Computed values

- trigonal AlLaNi2As2 (space group P-3m1): HISS calculated VBM–CBM gap 0.00 eV